{"formula": "trigonal Li2ZrN2 (lithium zirconium nitride)", "sg": "P-3m1", "case": "anion: N", "xc": "r²SCAN", "energy change on hydrolysis to give NH3 [eV per H₂O]": -2.48}
{"formula": "rhombohedral U3B2N2", "sg": "R-3m", "case": "anion: N", "xc": "r²SCAN", "energy change on hydrolysis to give NH3 [eV per H₂O]": -2.71}